We ran DFT (r2SCAN) on Hg2Ga3 (I-43d, #220) and found that its V/N is 22 A^3/atom. When RbPrZnS3 (Pnma, #62) is calculated with r2SCAN+rVV10, the V/N is 24 A^3/atom. When Li3N2 (Immm, #71) is calculated with DFT (r2SCAN), the V/N is 8 A^3/atom. We ran r2SCAN+U on La5V2O12 (C2, #5) and found that its V/N is 15 A^3/atom. When K4(O2)F2 (Cmmm, #65) is calculated with r2SCAN+rVV10, the V/N is 22 A^3/atom. We ran r2SCAN+U+rVV10 on CuMg4O5 (P-1, #2) and found that its V/N is 9 A^3/atom. We ran DFT (r2SCAN) on BeGa2O4 (P21/m, #11) and found that its V/N is 11 A^3/atom. We ran DFT (r2SCAN) on CoMn3N4 (Cmmm, #65) and found that its V/N is 9 A^3/atom. When In2GeSiSe2 (R3m, #160) is calculated with HSE06+D3, the V/N is 26 A^3/atom. We ran DFT (r2SCAN) on NaCa3B8C12 (Pmm2) and found that its V/N is 11 A^3/atom. We ran DFT (r2SCAN) on CaLu3AlSiO9 (P21/c, #14) and found that its V/N is 13 A^3/atom. We ran hybrid DFT (HSE06) on CsRbAl6Ge2Sb4 (Pmn21, #31) and found that its V/N is 28 A^3/atom.